DFT results

At the GGA-PBEsol level, Sn3GaMg4Ba2 in P-4m2 shows an atomic volume of 27.6 A^3/atom.